DFT results

germanium(IV) sulfate (space group C2/c) by r2SCAN+rVV10 => bulk over shear modulus 1.53, longitudinal sound speed 3.43 km/s, transverse sound speed 2.03 km/s, mean sound speed 2.24 km/s, Debye temperature 285 K, minimum lattice thermal conductivity 0.76 W/(m K)
gallium(III) phosphide (space group P4$_2$/mnm) by r²SCAN => hole mass (in the ab plane) 0.51 m_e, hole mass (along c) 0.98 m_e [experimental value: GaP (F-43m): hole mass = 0.6 m_e (weighted average); GaP (cubic, F-43m): hole mass = 0.6 m_e]
Ni1 Te3 Y4 (space group Cmmm) by r2SCAN+rVV10 => shear modulus 35.6 GPa, Young's modulus 89.9 GPa, Poisson ratio 0.26, density 5.98 g/cm³, hydrostatic bulk modulus 63.1 GPa, universal anisotropy index 0.85
Cs3TlV2Br9 (space group C2/m) by r2SCAN+U+rVV10 => net moment 0.00 μB per atom
Y4Sb3 (space group I-43d) by r2SCAN+rVV10 => elastic constant (C11) 136 GPa, elastic constant (C12) 36.9 GPa, elastic constant (C44) 29.8 GPa
Al2 B1 Ni6 (space group Fm$\bar{3}$m) by r²SCAN (remark: metallic, and in good metals electrons carry most of the heat) => bulk over shear modulus 3.11, longitudinal sound speed 6.36 km/s, transverse sound speed 3.01 km/s, mean sound speed 3.39 km/s, Debye temperature 459 K, minimum lattice thermal conductivity 1.4 W/(m K)
Mn1 O6 Pt1 Te1 (space group P$\bar{3}$1c) by r2SCAN+U => field gradient Vzz (Mn) -0.80 ×10²¹ V/m², field gradient's asymmetry (Mn) 0.00, quadrupole coupling size (Mn) 6.35 MHz, highest NQR line (Mn) 1.91 MHz, field gradient Vzz (Te) 7.28 ×10²¹ V/m², field gradient's asymmetry (Te) 0.00
Fe3 Mn2 O24 P6 W1 (space group R3) by r2SCAN+U => net moment 0.11 μB per atom